When Hf2NbGe2 in P4/mbm is calculated with r2SCAN, the enthalpy of formation is -0.75 eV atom⁻¹.
When FePt3Pd3 in Cm is calculated with PET-OMat-S (machine-learned potential) (remark: without LO-TO splitting), the highest phonon wavenumber at q = 0 (without LO–TO splitting) is 224 cm-1.
When Mg3Lu4Al in P4/mmm (under biaxial strain of +2.4% in the (001) plane, other dimensions fixed) is calculated with PBEsol, the DOS within ~0.2 eV of EF is 0.840 states/eV per atom, the strain energy Es is 8.818 meV/atom and the mean in-plane normal stress in the tension-positive convention is 2.428 GPa.
We ran r2SCAN on CoPt2Pd5 in I4/mmm (spins alternating (101) planes) (remark: doubtful: the cells may be in different spin or electronic states, so their differences needn't come from the stated change) and found that its cell volume per atom is 14.7 Å3/atom.
We ran r2SCAN on Ti2FeRuCo2Al2 in P-4m2 and found that its softest optical mode frequency at q = 0 (negative if unstable) is 201.7 cm-1.
When Au2Cu3 in C2/m is calculated with EAM (force field), the softest optical mode frequency at q = 0 (negative if unstable) is 87.40 cm-1.
When KGaC2O6 in R-3 is calculated with MACE-MPA-0+D3(BJ) (machine-learned potential), the isotropic shear modulus μ (Hill approximation) is 29.89 GPa, the polycrystalline Young's modulus (Hill) is 76.98 GPa, the elastic stiffness coefficient c11 is 155.9 GPa, the elastic stiffness coefficient c12 is 40.81 GPa, the elastic stiffness coefficient c13 is 38.22 GPa and the elastic stiffness coefficient c33 is 58.71 GPa.
When TiWO4 in C2/m is calculated with r2SCAN, the a-axis lattice constant is 12.44 Å, the unit-cell parameter b is 3.944 Å, the lattice constant c is 6.426 Å, the mass density is 6.631 g cm⁻³, the mean NN distance is 1.887 Å and the cell angle beta (conventional cell) is 110.0 degrees.
We ran PBEsol on a sheet of AgAs2BiSe6 (on the lattice of AgP2BiSe6) (remark: doubtful) and found that its E_vac − E_VBM is 5.58 eV.
When CuSbTe2 in Cmmm is calculated with vdW-DF3-opt1, the DOS within ~0.2 eV of EF is 0.493 states/eV per atom.
When Ba4CuAgO8 in Cmmm is calculated with r2SCAN, the DOS within ~0.4 eV of EF is 0.485 states/eV per atom.
When Cu2MnHfS4 in I-42m (under biaxial strain of +2% in the (010) plane, other dimensions fixed) is calculated with LC-ωPBE, the net spin moment is 0.00 μB per atom.
When MgHg2S3 in Cc is calculated with r2SCAN, the photon energy at which the absorption coefficient reaches 10 μm⁻¹ is 2.470 eV, the R(589 nm) is 22.39 %, the 589 nm refractive index is 2.758, the extinction coefficient at 589 nm is 0.302, the 193 nm refractive index is 2.384 and the extinction coefficient at 193 nm is 1.248.
We ran r2SCAN+D3(BJ) on Mo2ReSSe5 in Cm and found that its enthalpy of formation is -0.60 eV atom⁻¹.
When Ag5Pt4Ni in Pmmm is calculated with LDA, the transverse acoustic velocity vT in polycrystalline form is 1.537 km s⁻¹ and the Debye temperature (elastic) is 211.0 K.
We ran SevenNet-0 (machine-learned potential) on K4AuH3 in Fmmm (remark: without LO-TO splitting) and found that its highest phonon wavenumber at q = 0 (without LO–TO splitting) is 581 cm-1.